First-principles data

According to PBEsol, W substituted on the Al site at the Al3Sc (L1₂) Σ11 (113)[1-10] symmetric tilt boundary (0.9 solute atoms per nm²) (remark: not checked against measurements) has an E_seg at the most stable site vs. the same site type in bulk Al3Sc (negative if bound) of -0.11 eV.